Formula, Space group, Theory, Result
Rh2Cu, "P-3m1, No. 164", r2SCAN meta-GGA, ħω_p 7.06 eV; root mean square (RMS) electron velocity on the Fermi surface 5.19 ×10⁵ m/s; product of resistivity and mean free path 5.67 ×10⁻¹⁶ Ω m²; minimum plasma frequency 6.29 eV; ħω_p (max) 7.42 eV; resistivity–mean free path product along the best axis 5.26 ×10⁻¹⁶ Ω m²
Tb6NiBr10, P-1, r2SCAN+rVV10, elastic modulus c44 14.3 GPa; elastic modulus c55 13.2 GPa; elastic modulus c66 13.7 GPa; elastic modulus c14 1.0 GPa; elastic modulus c15 0.7 GPa; elastic modulus c16 -0.7 GPa